Formula; Symmetry; Case; Theory; Remark; Result
TiMo2Si2C5; P3m1; neutral C vacancy (site 2 of 5), 40-atom cell; LDA; -; density of states N(E) averaged over approximately E_F ± 0.4 eV 0.492 states/eV per atom
Hf₆NO; R3̄, no. 148; P_N, sublattice concentration 1/4; r²SCAN; -; density of states N(E) averaged over approximately E_F ± 0.4 eV 0.450 states/eV per atom
NiB; Cmcm; P substituting for B, 1 in 12; LDA; -; density of states N(E) averaged over approximately E_F ± 0.4 eV 0.386 states/eV per atom
MgSc₂InN; P4/mmm, no. 123; C_N, sublattice concentration 1/8; r²SCAN; -; density of states N(E) averaged over approximately E_F ± 0.4 eV 0.263 states/eV per atom
Sc6RuP2; P31m; Ti substituting for Sc (11-fold site), 1 in 18; r²SCAN; -; density of states N(E) averaged over approximately E_F ± 0.4 eV 0.875 states/eV per atom
Ti₂C; I4₁/amd, no. 141; N_C, sublattice concentration 1/8; HSE06; -; density of states N(E) averaged over approximately E_F ± 0.4 eV 0.280 states/eV per atom
Sr₂AlTe₄; P2₁/m, no. 11; -; TM; -; density of states N(E) averaged over approximately E_F ± 0.4 eV 0.080 states/eV per atom
Ge₄SiC; I4̄m2, no. 119; Al_Ge (next to 2 C and 2 Ge), sublattice concentration 1/20; HSE06; -; density of states N(E) averaged over approximately E_F ± 0.4 eV 0.103 states/eV per atom
TiMoAlN; P-3m1; C substituting for N (next to 6 Mo), 1 in 8; GGA-PBEsol; -; density of states N(E) averaged over approximately E_F ± 0.4 eV 0.532 states/eV per atom
BaSrPd₂P₂; P3̄m1, no. 164; As_P, sublattice concentration 1/8; HSE06; -; density of states N(E) averaged over approximately E_F ± 0.4 eV 0.314 states/eV per atom
AgAl₇; R3̄m, no. 166; Ga_Al (site 1 of 4), sublattice concentration 1/28; HSEsol; -; density of states N(E) averaged over approximately E_F ± 0.4 eV 0.315 states/eV per atom
Ni3Si; Pm-3m; -; r2SCAN+SOC; -; density of states N(E) averaged over approximately E_F ± 0.4 eV 0.599 states/eV per atom
Rb2AgBr3Cl; Amm2; Se substituting for Cl, 25% Se; LDA; -; density of states N(E) averaged over approximately E_F ± 0.4 eV 0.341 states/eV per atom
TiMnPd₆; P4/mmm, no. 123; V_Ti×, 32 atoms/cell; GGA-PBEsol; -; "density of states N(E) averaged over approximately E_F ± 0.4 eV 0.871 states/eV per atom; spin polarisation in the vicinity of the Fermi level 8.54 %; net μ_spin per cell 16.59 Bohr magnetons; largest atomic spin magnetic moment 3.837 Bohr magnetons"
TiAgAl2; P4mm; neutral Ag vacancy, 32-atom cell; SG4; -; density of states N(E) averaged over approximately E_F ± 0.4 eV 0.568 states/eV per atom
Ti3ZnN; P63/mmc; -; TASK; -; density of states N(E) averaged over approximately E_F ± 0.4 eV 0.387 states/eV per atom
ScZrIr2; P4/mmm; -; r²SCAN; -; density of states N(E) averaged over approximately E_F ± 0.4 eV 0.559 states/eV per atom
Zr₅Pb₃Se; P6₃/mcm, no. 193; -; r²SCAN; -; density of states N(E) averaged over approximately E_F ± 0.4 eV 0.473 states/eV per atom
Ti₂Cr₂C₃N; R3̄m, no. 166; V_C× (next to 6 Cr), 32 atoms/cell; r2SCAN+rVV10; -; "density of states N(E) averaged over approximately E_F ± 0.4 eV 0.461 states/eV per atom; spin polarisation in the vicinity of the Fermi level 30.86 %; net μ_spin per cell 12.18 Bohr magnetons; largest atomic spin magnetic moment 1.874 Bohr magnetons"
Pd₃Au₄Cu; C2/m, no. 12; V_Cu×, 32 atoms/cell; GGA-PBEsol; doubtful: the average over energy may be far from the value at the Fermi level itself, and can even change the other way; density of states N(E) averaged over approximately E_F ± 0.4 eV 0.637 states/eV per atom
BaNb4O6; P4/mmm; H substituting for O (6-fold site), 1 in 24; r2SCAN+D3(BJ); -; density of states N(E) averaged over approximately E_F ± 0.4 eV 0.221 states/eV per atom
Zr₅Pb₃O; P6₃/mcm, no. 193; Cl_O, sublattice concentration 1/4; HSE06; -; density of states N(E) averaged over approximately E_F ± 0.4 eV 0.411 states/eV per atom
HfTiCr₄; F4̄3m, no. 216; Hf_Ti×, 24 atoms/cell; MS-PBEl; -; density of states N(E) averaged over approximately E_F ± 0.4 eV 0.688 states/eV per atom
Ir₇Ga; Fm3̄m, no. 225; Hg_Ga, sublattice concentration 1/4; M11-L; doubtful; density of states N(E) averaged over approximately E_F ± 0.4 eV 0.637 states/eV per atom
Co₉B₂Ge₄; I4̄2m, no. 121; V_B×, 30 atoms/cell; r²SCAN; -; "density of states N(E) averaged over approximately E_F ± 0.4 eV 0.646 states/eV per atom; spin polarisation in the vicinity of the Fermi level -41.29 %; net μ_spin per cell 17.36 Bohr magnetons; largest atomic spin magnetic moment 1.355 Bohr magnetons"
quadruple perovskite YFe₄Cu₃O₁₂; Im3̄, no. 204; -; r2SCAN+rVV10; doubtful; "density of states N(E) averaged over approximately E_F ± 0.4 eV 0.228 states/eV per atom; spin polarisation in the vicinity of the Fermi level 29.12 %; largest atomic spin magnetic moment 3.440 Bohr magnetons"
Ta₂Sn₂S₇Se; P3m1, no. 156; -; optPBE-vdW; -; density of states N(E) averaged over approximately E_F ± 0.4 eV 0.328 states/eV per atom
TiNb₂Sn; P4₂/mmc, no. 131; -; OFR2; -; density of states N(E) averaged over approximately E_F ± 0.4 eV 1.219 states/eV per atom
PdNi₂Si₃; P4mm, no. 99; Sb_Si (site 1 of 6), sublattice concentration 1/24; LDA; -; density of states N(E) averaged over approximately E_F ± 0.4 eV 0.342 states/eV per atom
Ni₂ZrGe₂; P4/nmm, no. 129; -; rev-vdW-DF2; -; density of states N(E) averaged over approximately E_F ± 0.4 eV 0.539 states/eV per atom
YNb₃Fe₈; P3m1, no. 156; Nb_Fe× (next to 6 Fe, 4 Nb and 2 Y), 36 atoms/cell; GGA-PBEsol; -; "density of states N(E) averaged over approximately E_F ± 0.4 eV 1.262 states/eV per atom; spin polarisation in the vicinity of the Fermi level -9.87 %; net μ_spin per cell 18.68 Bohr magnetons; largest atomic spin magnetic moment 1.313 Bohr magnetons"
TiNbSi; P31m; -; vdW-DF3-opt1; -; density of states N(E) averaged over approximately E_F ± 0.4 eV 0.793 states/eV per atom